Calculated properties

With DD-PBE0 on HSE06 geometries, we obtain for a pair made of Hf-site Nb and Hf-site Lu in monoclinic hafnium oxide (charge -1, spin 1/2, about C1 symmetry, nucleus: Hf with 7 O at 2.01 to 2.27 Å, 3.4 Å from the atom with the most spin) a net spin within the atom's Voronoi cell of 0.006 electrons.
Calculations on Ga on Hf's site next to Ti on Hf's site in HfZrO4 (Pc) (polar orthorhombic phase, Hf and Zr in alternate (001) planes, charge 0, spin 1/2, about C1 symmetry, nucleus: Zr with 7 O at 2.03 to 2.25 Å, 2.18 Å from the atom with the most spin) with PBEsol on HSE06 geometries (remark: a lower, rearranged state exists) yield a net spin within the atom's Voronoi cell of -0.004 electrons.
With PBEsol on HSE06 geometries, we obtain for vanadium (V, which isn't a vacancy) on Si's site next to interstitial H in 4H-SiC (P63mc) (4H polytype, charge 0, spin 1, on the quasi-cubic site of Si, about Cs symmetry, nucleus: Si with 4 C at 1.84 to 1.89 Å, 3.12 Å from the atom with the most spin, mean of 2 alike) a net spin within the atom's Voronoi cell of 0.010 electrons.
With PBEsol on HSE06 geometries, we obtain for a pair made of a H interstitial and P-site N in gallium phosphide (charge 0, spin 1/2, about C3v symmetry, nucleus: Ga with 1 H at 2.12 Å and 3 P at 2.33 Å, with the most spin) a net spin within the atom's Voronoi cell of 0.269 electrons.
Calculations on a substitutional W impurity in silicon (charge -1, spin 1/2, about D2d symmetry, nucleus: Si with 4 Si at 2.35 to 2.36 Å, 7.71 Å from the atom with the most spin, mean of 4 alike) with r²SCAN on HSE06 geometries yield a net spin within the atom's Voronoi cell of 0.002 electrons.
Calculations on a pair made of a P monovacancy and In-site Sn in indium phosphide (charge +1, spin 1/2, about Cs symmetry, nucleus: In with 4 P at 2.55 to 2.57 Å, 7.27 Å from the atom with the most spin, mean of 2 alike) with r²SCAN on HSE06 geometries (remark: this charge is never the stable one) yield a net spin within the atom's Voronoi cell of 0.012 electrons.
Calculations on Zr-site Os in monoclinic zirconia (charge +3, spin 1/2, about C1 symmetry, nucleus: Os with 7 O at 1.82 to 2.20 Å, part of the defect and with the most spin) with hybrid DFT (HSE06) yield a net spin within the atom's Voronoi cell of 0.662 electrons, a spin-up minus spin-down s occupation in the atom's PAW sphere of 0.037 electrons, a Np↑ − Np↓ in the atom's PAW sphere of 0.007 electrons, a d contribution to the site's PAW-sphere spin magnetisation of 0.666 electrons and a f component of the site's PAW-sphere spin magnetisation of -0.010 electrons.